Computed values

With hybrid DFT (HSE06), we obtain for vanadium at the silicon position next to a missing silicon atom in 4H-CSi (4H polytype, charge -1, spin 1, on the hexagonal site of Si and the quasi-cubic site of Si, about Cs symmetry, nucleus: Si with 4 C at 1.83 to 1.91 Å, 3.68 Å from the atom with the most spin, mean of 2 alike) (remark: the isotropic part lacks core polarization) an isotropic part of the ²⁹Si hyperfine tensor of 13.0 MHz and an axial component b of the ²⁹Si hyperfine tensor (A∥ = a + 2b) of -0.57 MHz.